Simulation summary

- SnGe₃Si₄C₈ (R3m, rhombohedral): PET-OMat-S (machine-learned potential) G_H 144.8 GPa, E_VRH 340.3 GPa, C11 391.1 GPa, C12 77.73 GPa, C13 52.63 GPa, C33 420.9 GPa
- WMo₃Ti₄C₄N₄ (P3m1, trigonal): MACE-MPA-0 (machine-learned potential) G_H 76.00 GPa, E_VRH 210.3 GPa, C11 487.5 GPa, C12 200.5 GPa, C13 198.2 GPa, C33 540.6 GPa
- RuRh2Co2 (I4/mmm): PET-OMat-S (machine-learned potential) G_H 131.9 GPa, E_VRH 323.2 GPa, C11 399.8 GPa, C12 62.03 GPa, C13 137.6 GPa, C33 293.9 GPa
- BaSrSbVO6 (F-43m): PET-OMat-S (machine-learned potential) G_H 53.11 GPa, E_VRH 142.7 GPa, highest Γ-point phonon frequency of the simulation cell 770.2 1/cm, Poisson's ratio ν_H in the Hill approximation 0.343, longitudinal acoustic velocity (polycrystalline average) 6.048 km s⁻¹, shear sound speed (polycrystalline) 2.955 km s⁻¹
- InGaS₃ (R-3, rhombohedral): PET-MAD-S 1.6 (machine-learned potential) G_H 27.46 GPa, E_VRH 74.61 GPa, C11 141.2 GPa, C12 80.00 GPa, C13 53.64 GPa, C33 138.9 GPa
- ordered HgTe₀.₇₅Se₀.₂₅ (P-43m, cubic): LDA (remark: doubtful) G_H 12.48 GPa, E_VRH 34.82 GPa, shear sound speed (polycrystalline) 1.240 km s⁻¹, elastic-constant Debye temperature T_D 131.1 K
- ordered WGe₀.₅Si₁.₅ (P4mm, tetragonal): MACE-MPA-0 (machine-learned potential) G_H 177.7 GPa, E_VRH 437.7 GPa, C11 478.9 GPa, C12 186.9 GPa, C13 145.0 GPa, C33 534.9 GPa
- MnVB₂ (Amm2, orthorhombic): MACE-MPA-0 (machine-learned potential) G_H 173.0 GPa, E_VRH 415.5 GPa, Poisson's ratio ν_H in the Hill approximation 0.201, longitudinal acoustic velocity (polycrystalline average) 8.654 km s⁻¹, shear sound speed (polycrystalline) 5.294 km s⁻¹, elastic-constant Debye temperature T_D 850.2 K